r²SCAN gives CaNi<sub>4</sub>O<sub>8</sub> in R-3m an average volume per atom of 11.9 Å3/atom.